DFT results

Task: estimate the DFT-r2SCAN result for BaSrPdSi3 [Fmmm].
Answer: Re ε_r at 633 nm wavelength 1.6 and ε″(633 nm) 8.1